First-principles data

SevenNet-l3i5 (machine-learned potential) gives CrNi3 (11-20) (space group P-6m2) (t_film = 6.2 Å) an E_surf of 2.7 J/m^2.